Simulation summary

- a-Al₂O₃ surface, OH coverage 7.2 nm⁻², etch step *Al + *OH + HI(g) → *Al-I + H2O(g) (HI turning OH into H2O), 1.11 nm² surface cell: HSE06-D3(BJ)//r2SCAN+rVV10 (remark: not checked against measurements; one patch of a glass that a learned potential made; the surface is metastable, as it has a lower form) adsorption energy E_ads prior to reaction, with negative values for exothermic adsorption -0.54 eV, best-site net reaction energy including product desorption, relative to the separated reactants -0.64 eV
- α-cristobalite SiO₂(101) surface with 4.9 single silanol groups/nm², reaction Sn-O-H* + Sn(NMe2)4 → Sn-O-Sn(NMe2)3* + HNMe2 (next cycle's ligand exchange; following O-H* + SnCl4 → O-SnCl3* + HCl and then O-SnCl3* + H2O → O-SnCl2(OH)* + HCl and then O-SnCl2(OH)* + H2O → O-SnCl(OH)2* + HCl and then O-SnCl(OH)2* + H2O → O-Sn(OH)3* + HCl; the grafted Sn is bonded to one O and one OH of the surface), 1.63 nm² supercell: r2SCAN+rVV10 (remark: not checked against measurements; the starting surface has a lower form) binding energy of the reactant to the surface (negative if bound) -2.19 eV, reaction energy from separated reactants to separated products -1.37 eV, reaction energy at the best site found, after byproduct desorption and relative to the separated reactants -1.61 eV, energy of reaction with all products still adsorbed, relative to the isolated reactants -2.79 eV, desorption energy of the gas-phase product 1.42 eV
- Si₀.₅Ge₀.₅(100) surface with every dimer capped by OH at Si and H at Ge, on alternating sides of the row, reaction O-H* + InMe3 → O-InMe2* + CH4 (first ligand exchange), 1.22 nm² surface cell: r2SCAN+rVV10 (remark: not checked against measurements; one random arrangement of the alloy) E_ads of the unreacted molecule (negative = bound) -1.06 eV, reaction energy from separated reactants to separated products -1.63 eV, E(adsorbed products) − E(separated reactants), before desorption -1.70 eV, desorption energy of the gaseous product 0.07 eV
- bare Co(0001), etch step CF4(g) → CF3 (near the surface, with no covalent bond to it) + F (on 3 Co) (CF4 breaking its C-F bond), 0.84 nm² cell: r2SCAN+rVV10 (remark: not checked against measurements) adsorption energy E_ads prior to reaction, with negative values for exothermic adsorption -0.22 eV, reaction energy referenced to the separated reactants 0.91 eV
- rutile TiO₂(110), clean surface, reaction H2 → H* + H* (dissociative adsorption), 1.15 nm² surface cell: HSE06-D3(BJ)//r2SCAN+rVV10 (remark: not checked against measurements; sensitive to the slab's thickness) E_ads of the unreacted molecule (negative = bound) -0.21 eV
- amorphous HfO₂ film surface carrying 6.7 fluorine atoms per nm², ligand transfer F* + Sn(acac)2 → acac* + SnF(acac), which hands acac to a top Hf atom (originally bonded to 5 F and 1 O), 1.19 nm² surface cell: HSE06-D3(BJ)//r2SCAN+rVV10 (remark: not checked against measurements; one patch of a glass that a learned potential made; the surface is metastable, as it has a lower form) adsorption energy E_ads prior to reaction, with negative values for exothermic adsorption -1.77 eV, reaction energy from the separated reactants to the separated products -0.71 eV, energy of the adsorbed products relative to the separated reactants, before desorption -1.32 eV, product desorption energy 0.62 eV
- β-Si₃N₄(0001) (F: 6.0 nm⁻², NH: 6.0 nm⁻²), etch step (*N)2SiF2 + HCl(g) → (*N)SiClF2 + *NH (HCl breaking the Si-N back bond; once the site has reacted with 1 HF; the site also has a dative bond to *NH2), 1.50 nm² surface cell: rev-vdW-DF2//r2SCAN+rVV10 (remark: not checked against measurements) adsorption energy ΔE_ads of the unreacted species (more negative = more strongly bound) -0.32 eV
- dimerized Ge(100)-(2×1) with one terminal Ge-H bond per dimer atom, etch step (*Ge)2(*GeH)GeF + H2O(g) → (*Ge)2GeF(OH) + *GeH2 (H2O breaking the Ge-Ge dimer bond), 1.28 nm² surface cell: r2SCAN+rVV10 (remark: not checked against measurements) adsorption energy ΔE_ads of the unreacted species (more negative = more strongly bound) -0.46 eV
- clean Si(111)-2×2 with adatoms, reaction Si(SiH3)4(g) → Si(SiH3)3* + SiH3* (dissociative adsorption; Si(SiH3)3 goes to the Si adatom and SiH3 to the Si rest atom) at an adatom and the nearest rest atom (bare Si and bare Si), 1.54 nm² cell: HSE06-D3(BJ)//r2SCAN+rVV10 (remark: not checked against measurements) E_ads of the unreacted molecule (negative = bound) -0.91 eV, energy of reaction, from isolated reactants to product -2.85 eV
- bare Pd(111), reaction AlMe3 → AlMe2* + Me* (dissociative adsorption), 1.05 nm² cell: r2SCAN+rVV10 (remark: not checked against measurements; r2SCAN+rVV10's magnetism here may be an artefact) E_ads of the unreacted molecule (negative = bound) -2.20 eV, energy of reaction, from isolated reactants to product -2.42 eV
- hydroxylated hexagonal La2O3(0001), with 10.0 OH per nm², reaction OH* + MeOH → OMe* + H2O (surface group's replacement), 1.20 nm² cell: r2SCAN+rVV10 (remark: not checked against measurements) E_ads of the unreacted molecule (negative = bound) -1.08 eV, reaction energy from separated reactants to separated products -0.09 eV, E(adsorbed products) − E(separated reactants), before desorption -0.53 eV, desorption energy of the gaseous product 0.43 eV
- Ni(111) clean surface, reaction H2O → OH* + H* (dissociative adsorption), 0.83 nm² surface cell: RPBE//r2SCAN+rVV10 (remark: not checked against measurements) E_ads of the unreacted molecule (negative = bound) -0.02 eV, energy of reaction, from isolated reactants to product -0.06 eV
- Cu(111) clean surface, reaction CCTBA → CO* + C11H10Co2O5* (dissociative adsorption), 0.88 nm² surface cell: RPBE//r2SCAN+rVV10 (remark: not checked against measurements; a bond of the adsorbed molecule has already changed) E_ads of the unreacted molecule (negative = bound) 2.40 eV
- fully Si–OH terminated 4H-SiC(0001) surface, reaction O-H* + WF6 → O-WF5* + HF (first ligand exchange), 0.98 nm² surface cell: r2SCAN+rVV10 (remark: not checked against measurements; on the hexagonally stacked one of this polytype's two terraces; that state lies past the path's highest saddle) E_ads of the unreacted molecule (negative = bound) -0.32 eV
- Ge(001)-(2×1)-Cl surface, reaction P(SiH3)3(g) + Cl* → P(SiH3)2* + SiH3Cl(g) (exchange with a surface group; the two bonds swap partners) at a surface Sn atom next to Ge, 2.56 nm² surface cell: HSE06-D3(BJ)//r2SCAN+rVV10 (remark: not checked against measurements) E_ads of the unreacted molecule (negative = bound) -0.78 eV, reaction energy from separated reactants to separated products -0.61 eV, E(adsorbed products) − E(separated reactants), before desorption -0.78 eV, desorption energy of the gaseous product 0.16 eV
- GaN (0001̄) surface, 2×2, Ga adatoms, otherwise adsorbate-free, reaction SiH2Cl2(g) → SiH2Cl* + Cl* (dissociative adsorption; SiH2Cl goes to the N rest atom and Cl to the Ga adatom) at an adatom and the nearest rest atom (bare Ga and bare N), 1.05 nm² surface cell: rev-vdW-DF2//r2SCAN+rVV10 (remark: not checked against measurements) E_ads of the unreacted molecule (negative = bound) -0.65 eV, energy of reaction, from isolated reactants to product -3.24 eV
- otherwise clean GaAs(111)A-(2×2), reaction AsH3(g) + Cl* → AsH2* + HCl(g) (exchange with a surface group; the molecule's H atom bonds to the surface group's Cl atom, and the rest of the molecule stays on the surface) at a surface Ga atom, next to an H-covered As atom, in-plane cell area 1.66 nm²: rev-vdW-DF2//r2SCAN+rVV10 (remark: not checked against measurements) E_ads of the unreacted molecule (negative = bound) -0.45 eV, reaction energy from separated reactants to separated products 0.91 eV, E(adsorbed products) − E(separated reactants), before desorption 0.54 eV, desorption energy of the gaseous product 0.37 eV
- bare cubic TaN(100), distorted, reaction BH3 → BH2* + H* (dissociative adsorption), 1.54 nm² surface cell: rev-vdW-DF2//r2SCAN+rVV10 (remark: not checked against measurements; its electronic state is in doubt; the ideal slab's distortion is peculiar to this cell) E_ads of the unreacted molecule (negative = bound) -2.60 eV, best-site reaction energy, separated reactants to product (best of the sites found) -1.88 eV
- hydroxylated (010) surface of β-Ga₂O₃ with terminal and bridging OH densities of 5.8 and 5.8 nm⁻², respectively, reaction O-H* + InCl3 → O-InCl2* + HCl (first ligand exchange), 1.37 nm² surface cell: HSE06-D3(BJ)//r2SCAN+rVV10 (remark: not checked against measurements; a more strongly bound state lies off this path) E_ads of the unreacted molecule (negative = bound) -2.20 eV
- AlSb(110) surface without adsorbates, reaction Zn(CH3)2(g) → ZnCH3* + CH3* (dissociative adsorption; ZnCH3 goes to the Sb atom and CH3 to the Al atom) at two bonded surface atoms (bare Al and bare Sb), 1.61 nm² surface cell: rev-vdW-DF2//r2SCAN+rVV10 (remark: not checked against measurements) E_ads of the unreacted molecule (negative = bound) -0.69 eV, energy of reaction, from isolated reactants to product -1.29 eV